First-principles data

Formula  Symmetry  System  Theory  Substitutional energy [eV]
GdIr₂  Fd-3m, no. 227  substitutional Lu impurity at the Gd site (LuGd), substitution level 1/8  HSE06  -0.15